DFT results

Ga₃As₂Sb in No. 156 (biaxially strained by -1% in the (0001) plane) was studied in PET-MAD-S 1.6 (machine-learned potential), where its average volume per atom equals 24.4 Å3/atom.

Within PBE, AgCuO in Cmcm is found to have an average volume per atom of 14.4 Å3/atom.

Within LDA, Cd2HgSe3 in P3m1 (remark: doubtful) is found to have a C44 of 10.07 GPa, a Poisson's ratio ν_H in the Hill approximation of 0.411, a longitudinal sound speed in the polycrystalline material of 3.477 km s⁻¹, a polycrystalline shear wave velocity of 1.353 km s⁻¹ and a θ_D from the mean sound velocity of 151.9 K.

Al₄Cu₂CoIr in No. 35 ([010] axis strained uniaxially by +0.75%) was studied in MACE-MPA-0 (machine-learned potential), where its energy relative to the unstrained structure equals 0.577 meV atom⁻¹ and its uniaxial stress (+ tensile, − compressive) equals 1.904 GPa.